Calculated properties

| crystal | space group | functional | calculated bandgap [eV] |
|---|---|---|---|
| Li4PdSbO6 | C2 | HSE06 | 2.06 |